1. NbW2 (P-3m1): PET-OMat-S (machine-learned potential) formation enthalpy 0.0 eV per atom
2. Fe$_{7}$Co (P2/m): MACE-MPA-0 (machine-learned potential) formation enthalpy 0.0 eV per atom
3. Ni$_{2}$P$_{2}$S$_{3}$Se$_{3}$ (R3): DFT (LDA) (remark: doubtful: it includes the strain energy of another functional's geometry) formation enthalpy -0.2 eV per atom
4. LiCa$_{2}$ReO$_{6}$ (Fm-3m): DFT-PBE formation enthalpy -2.3 eV per atom
5. CoCu$_{3}$ (Cmmm): PET-OMat-S (machine-learned potential) formation enthalpy 0.1 eV per atom
6. VSiC2 (Pm): PET-OMat-S (machine-learned potential) formation enthalpy 0.1 eV per atom
7. BaTaO$_{3}$ (P6$_{3}$/mmc): DFT-PBEsol formation enthalpy -2.9 eV per atom
8. La$_{3}$AlO$_{6}$ (Amm2): DFT-r2SCAN (remark: doubtful: it includes the strain energy of another functional's geometry) formation enthalpy -3.6 eV per atom
9. Bi$_{2}$SbS$_{3}$ (P3m1): PBE+D3(BJ) formation enthalpy -0.4 eV per atom
10. Sn$_{2}$HfGeN$_{4}$ (Cm): DFT-r2SCAN formation enthalpy -0.5 eV per atom
11. MgCd$_{2}$ZnSe$_{4}$ (P3m1): DFT-PBEsol formation enthalpy -0.7 eV per atom
12. ScGa2AlN4 (P-42m): PET-OMat-S (machine-learned potential) formation enthalpy -1.0 eV per atom
13. TiNiSi (F-43m): DFT-PBE formation enthalpy -0.8 eV per atom
14. Pb$_{2}$CdSe$_{3}$ (Immm): DFT-PBE formation enthalpy -0.5 eV per atom
15. MgPt$_{4}$Sn (F-43m): optB88-vdW (remark: doubtful: it includes the strain energy of another functional's geometry) formation enthalpy -0.4 eV per atom
16. B$_6$Co$_{12}$Tb (R$\bar{3}$m, #166): DFT-PBE formation enthalpy -0.4 eV per atom